Computed values

Calculations on Mg7Si2Bi2 in R-3m, rhombohedral with r²SCAN yield a heat of formation of -0.25 eV/atom.

With r2SCAN+U, we obtain for Cu3GeTa2NbO11 in C222_1, orthorhombic a heat of formation of -2.25 eV/atom.

With r²SCAN, we obtain for MgHgAs4 in F222, orthorhombic a heat of formation of -0.18 eV/atom.

With r²SCAN, we obtain for ScMg3B8 in Fmmm, orthorhombic a heat of formation of -0.36 eV/atom.